First-principles data

[r2SCAN + SOC] La2ZnSnS5 (Cmc21), holes (remark: The undoped crystal's own electrons and holes change the coefficient by 10 μV/K or more up to 10¹⁹ per cm³ at 900 K, and the second set's often at heavier doping and lower temperature too. Those values hang on the gap, and on giving electrons and holes the same relaxation time. r2SCAN usually makes a gap too narrow. HSE06 gives these bands a gap of 1.09 eV): max. power factor/τ (T = 300 K) = 8.4 ×10¹⁰ W/(m K² s), max. power factor/τ (T = 600 K) = 21 ×10¹⁰ W/(m K² s), max. power factor/τ (T = 900 K) = 28 ×10¹⁰ W/(m K² s)